DFT results

Bi2Pb3Te6 (space group R-3m)
functional: r2SCAN+rVV10
calculated direct band gap: 0.84 eV